First-principles data

Task: estimate the GGA-PBEsol result for Ga₂Ge₃La₄Pb₃ (C2, No. 5) (remark: without LO-TO splitting).
Answer: highest zone-center phonon 236 cm⁻¹